Calculated properties

- a rearranged form of bare β-Ga2O3(010), after adsorbing 10.2 HCl per nm², 1.37 nm² cell: r2SCAN+rVV10 (remark: a rebuilt layer, which a real surface needn't reach) mean Cl-Ga bond length for added Cl bonded to 1 Ga 2.190 Å